DSH run on Ag2BiCl6Li (space group R3) finished: theoretical widest gap near the Fermi level = 5.297 eV, theoretical gap between filled and empty levels = 5.297 eV
MS0 run on Sc3Ti3FeBiSb (space group P-6) (remark: doubtful) finished: energy of formation = -0.48 eV/atom